First-principles data

Q: What does ωB97M-V//r2SCAN+rVV10 give for the reaction SiMe3(NMe2) → SiMe3* + NMe2* (dissociative adsorption) on bare α-quartz SiO2(0001), closed by siloxane bridges (1.44 nm² surface cell) (remark: r2SCAN+rVV10 missed its lab check on barriers; may be largely strain)?
A: The activation barrier (from the adsorbed state) is 3.39 eV, the transition-state energy (relative to the separated reactants) is 2.82 eV, the reverse barrier is 0.07 eV and the overall barrier (largest rise from any state to a later one) is 3.39 eV.

Task: estimate the optB88-vdW//r2SCAN+rVV10 result for the reaction O-H* + Ru(dmpd)2 → O-Ru(dmpd)* + Hdmpd (Ru(dmpd)2 = bis(2,4-dimethylpentadienyl)ruthenium) on hydroxylated ZrO2(-111) in the monoclinic phase, with 4.5 bridging OH/nm² (1.33 nm² supercell) (remark: r2SCAN+rVV10 missed its lab check on barriers).
Answer: activation barrier (from the adsorbed state) 1.21 eV and transition-state energy (relative to the separated reactants) 0.05 eV